First-principles data

Within r²SCAN, phosphorus diffusing interstitially in Ni<sub>3</sub>Si [Pm-3m, cubic] (P replacing Ni by kick-out, maximum-energy transition state for long-range migration in all three dimensions, coordination of P: 8 Ni + 4 Si, host Ni shifted off lattice sites) is found to have a shortest P-Ni distance of 2.13 Å, a shortest P-Si distance of 2.65 Å and a distance of P from the nearest ideal Ni site (a vacated one) of 0.23 Å.